Within DFT (r2SCAN), a neutral O vacancy (site 2 of 2) in BaYCu2O5 [P4/mmm] (36-atom cell, from the pure elements) (remark: doubtful: it includes the strain energy of another functional's geometry) is found to have a defect formation enthalpy ΔHf of 0.9 eV. Within DFT (r2SCAN), neutral C in an interstitial position (C_{i}) in ordered Hf0.5Zr0.5N [R-3m, #166] (28-atom supercell, elemental reference states) is found to have a defect formation enthalpy ΔHf of 4.1 eV. Within SevenNet-0 (machine-learned potential), the neutral Ge vacancy (V_{Ge}) (site 1 of 5) in ordered Ge0.875Si0.125 [Amm2, #38] (silicon-rich, 32 atoms/cell) is found to have a defect formation enthalpy ΔHf of 1.7 eV. A neutral In interstitial in InAlSn2O6 [R3] (40-atom cell, from the pure elements) was studied in PET-OMat-S (machine-learned potential), where its defect formation enthalpy ΔHf equals 2.8 eV. Within PET-OMat-S (machine-learned potential), a neutral Cu-on-In antisite (Cu_{In}) (site 2 of 2) in LiCuIn2Se4 [I-4, #82] (32-atom supercell, elemental reference states) is found to have a defect formation enthalpy ΔHf of 1.7 eV. The neutral Cd vacancy (V_{Cd}) in wurtzite CdSe [P63mc, #186] (cadmium-rich, 36 atoms/cell) was studied in PBE+D3(BJ) (remark: doubtful: it includes the strain energy of another functional's geometry), where its defect formation enthalpy ΔHf equals 3.2 eV. Within DFT (PBE), the neutral Mo vacancy (V_{Mo}) (site 2 of 2) in δ-MoN [P63mc, #186] (molybdenum-rich, 32 atoms/cell) is found to have a defect formation enthalpy ΔHf of 1.0 eV. The neutral Ti vacancy (V_{Ti}) in delta-TiH2 [Fm-3m, #225] (titanium-rich, 48 atoms/cell) was studied in DFT (PBEsol), where its defect formation enthalpy ΔHf equals 2.5 eV. Within SevenNet-l3i5 (machine-learned potential), the neutral P vacancy (V_{P}) in GaAlNP [P3m1, #156] (36-atom supercell, elemental reference states) is found to have a defect formation enthalpy ΔHf of 1.7 eV. The neutral Sb vacancy (V_{Sb}) (site 2 of 3) in GeBiSb3Te7 [P3m1, #156] (36-atom supercell, elemental reference states) was studied in rev-vdW-DF2 (remark: doubtful), where its defect formation enthalpy ΔHf equals 1.8 eV. The neutral Zn vacancy (V_{Zn}) in ZnSb2O6 [P42/mnm, #136] (36-atom supercell, elemental reference states) was studied in DFT (PBEsol), where its defect formation enthalpy ΔHf equals 6.8 eV. Neutral H in an interstitial position (H_{i}) in WC-type TaN (nitrogen-rich, 36 atoms/cell) was studied in DFT (PBE), where its defect formation enthalpy ΔHf equals 1.1 eV. Within PBE+D3(BJ), a neutral Hf interstitial in HfZrSSe3 [P3m1] (under +0.75% of biaxial strain in the (0001) plane, 24-atom cell, from the pure elements) is found to have a defect formation enthalpy ΔHf of -1.7 eV. Within revTPSS, the neutral Mg vacancy (V_{Mg}) in MgO2 [Pa-3, #205] (magnesium-rich, 24 atoms/cell) (remark: doubtful: it includes the strain energy of another functional's geometry) is found to have a defect formation enthalpy ΔHf of 8.4 eV. A neutral Ti-on-Cr antisite (Ti_{Cr}) in TiCrC2 [R-3m, #166] (28-atom supercell, elemental reference states) was studied in DFT (PBEsol), where its defect formation enthalpy ΔHf equals -1.7 eV. Within DFT-LDA, the neutral vanadium vacancy (Vac_{V}) in MoVTe4 [P-6m2, #187] (24-atom supercell, elemental reference states) (remark: doubtful: it includes the strain energy of another functional's geometry) is found to have a defect formation enthalpy ΔHf of 2.0 eV.